Ca₂Ga₃ [Immm] | HISS | atomic volume 23.3 Å³/atom